r²SCAN predicts that ScCu3O4 in R-3, no. 148 has an E_coh per atom of 4.89 eV per atom.